Computed values

| compound | symmetry | system | functional | result |
|---|---|---|---|---|
| TiFeIrIn | F-43m, cubic | - | optB88-vdW | DOS near EF (about ±0.4 eV) 0.451 states/eV per atom |
| Au2Cu2Sn3Bi | P3m1, trigonal | neutral point defect C_i, 32-atom host supercell | AM05 | DOS near EF (about ±0.4 eV) 0.388 states/eV per atom |
| Co5Al | P-62m, hexagonal | - | EAM (force field) | K0 159 GPa |
| Ge2S3Se | Cm | P substituting for S (site 2 of 3), 16.7% P | PBEsol+SOC | net spin magnetisation per cell 0.999 μ_B; largest atomic spin magnetic moment 0.295 μ_B; maximum magnitude of the site-projected orbital moment 0.004 μ_B |
| ordered Ta0.8Nb0.2 | I4/m, tetragonal | neutral point defect V_Nb, 25-atom host supercell | DFT (r2SCAN) | DOS near EF (about ±0.4 eV) 1.214 states/eV per atom |
| LaYCu4Si4 | Cmmm | - | HSE12s | mean atomic volume 16.6 A^3/atom |
| Ca2HfIr3 | P6_3/mmc, hexagonal | - | PET-OMat-S (machine-learned potential) | lowest optical phonon frequency at Γ (imaginary shown as negative) 63.62 1/cm |
| Fe6Co | R-3m, rhombohedral | - | MEAM (force field) | lowest optical phonon frequency at Γ (imaginary shown as negative) 138.0 1/cm |